Computed values

* Au2O4Pd (P4/ncc): r2SCAN rms displacement along one axis at 298 K (Pd) 0.063 Å, rms displacement along one axis at 298 K (Au) 0.064 Å, rms displacement along one axis at 298 K (O) 0.087 Å
* EuGe2Ir (Cmcm): r2SCAN rms displacement along one axis at 298 K (Eu) 0.095 Å, rms displacement along one axis at 298 K (Ir) 0.088 Å, rms displacement along one axis at 298 K (Ge) 0.099 Å
* Ca3Sc2Si3O12 (Ia-3d): r2SCAN rms displacement along one axis at 298 K (Ca) 0.076 Å, rms displacement along one axis at 298 K (Sc) 0.062 Å, rms displacement along one axis at 298 K (Si) 0.058 Å, rms displacement along one axis at 298 K (O) 0.072 Å
* Fe11O12 (P-1): r²SCAN+U rms displacement along one axis at 298 K (Fe) 0.073 Å, rms displacement along one axis at 298 K (O) 0.077 Å